Calculated properties

Crystal	Space group	Case	Method	Remark	Result	measured
trigonal LiAlSn₂F₁₂	P3̄1c	-	DD-r2SCANH with spin-orbit coupling	-	theoretical E_gap 10.72 eV	-
monoclinic LiAl₅Sb₄Te₂	C2	-	derived from HSE06, and from the study of doping limits (r2SCAN+rVV10, against HSE06's band edges)	-	separation of the n-type and p-type Fermi-level pinning energies 0.54 eV	-
hexagonal SiC	P6₃mc	-	HSE06	-	theoretical E_gap 3.30 eV	SiC (3C): band gap = 2.3 eV (indirect; same value listed for 0 K and room temperature)
monoclinic Ba₅Ru₂O₉(O₂)	C2/c	(130) face	r2SCAN+rVV10	-	specific surface energy 0.97 J/m²	-
triclinic Tl₄TiS₄	P1̄	-	r2SCAN+rVV10	-	V/N 25.0 Å^3/atom	-
cubic Y₃Pd₂₀Ge₆	Fm3̄m	-	r2SCAN	-	magnetization M 0.00 μB/atom	-
cubic MgNi₂Sn(110)	Fm3̄m	-	PET-MAD, on structures that it relaxed and DFT didn't	on (110), C next to Mg and Ni, O to Mg, Ni and Sn	activation energy for dissociative chemisorption of CO(g) (ML potential energies and geometries) 0.61 eV; activation energy for CO* dissociation (ML potential energies and geometries) 2.30 eV; MLIP transition-state energy for CO dissociation on MLIP-relaxed structures 0.61 eV; dissociative adsorption energy of CO with fragments on neighboring sites, relaxed and evaluated with a machine-learned potential 0.13 eV	-
orthorhombic Mn₂Co₃Al	Cmmm	-	r2SCAN	-	V/N 11.4 Å^3/atom	-
hexagonal La₅InN₄	P6₃/mmc	-	r2SCAN	-	formation energy -1.34 eV per atom	-
orthorhombic Ag₂ZnCl₄	Pnma	-	r2SCAN	-	V/N 24.1 Å^3/atom	-
cubic ScHf₇Au₈In₈	F4̄3m	-	r2SCAN	-	V/N 22.2 Å^3/atom	-
orthorhombic Sr₇PbCu₁₆O₂₄	Pmmm	-	r2SCAN+U	-	rigidity modulus 51 GPa; modulus of elasticity in tension 132 GPa	-
BaZr4N6	Cmcm	-	HSE06	-	theoretical E_gap 1.26 eV	-
monoclinic LiTeOF₅	C2/m	-	HSE06	-	theoretical E_gap 5.42 eV	-
monoclinic AgSnF₅	C2/c	-	r2SCAN	-	density 4.62 g/cm³; energy relative to competing phases 2 meV per atom; crystal binding energy relative to isolated atoms 3.77 eV per atom	-
SrPbSeS	P4/mmm	-	G₀W₀@r2SCAN, before the exciton	-	one-shot GW bandgap before subtracting the exciton binding energy 1.57 eV	-